triclinic CHfSiO₆ (No. 1) | GW (G0W0@PBE) | calculated smallest direct gap: 7.315 eV
cubic Ti₅SiN₈ (No. 216), -1% biaxial strain in the (001) plane | r2SCAN | volume per atom: 10.3 Å³/atom
cubic Cu₄ICl₃ (No. 215), -3% biaxial strain in the (111) plane, other dimensions held | PBEsol | conduction-band effective mass: 0.24 m₀
tetragonal Pb₂TiSnO₆ (No. 107), +1.6% biaxial strain in the (001) plane | r2SCAN | volume per atom: 13.3 Å³/atom